With r²SCAN+rVV10, we obtain for Cd2PCl (space group #122) a volume of 27.3 Å³/atom.